Simulation summary

InGaZnO₄ in a low-density amorphous state at 4.75 g/cm³, In atom (bonded to 4 O; to 5 O without the defect; 3.37 Å from the defect) at an O vacancy holding two H (charge +2; as one H on metal and a hydroxyl; the missing O was bonded to 2 In and 1 Zn; nearest metals In at 2.0 Å, Zn at 2.5 Å, Zn at 2.8 Å, Zn at 3.7 Å and Ga at 4.0 Å) by r2SCAN (remark: such values missed their lab check, which had only other elements; a learned potential made the glass; includes a lasting rearrangement of the glass) => C_Q(¹¹⁵In) -297 MHz, EFG asymmetry parameter η 0.49
amorphous In2O3, In atom (bonded to 5 O at 2.08 to 2.23 Å) (the higher in coupling of 2 such), defect-free, quenched sample 4 by r2SCAN with semicore states (remark: such values missed their lab check, which had only other elements; a learned potential made the glass) => C_Q(¹¹⁵In) 93 MHz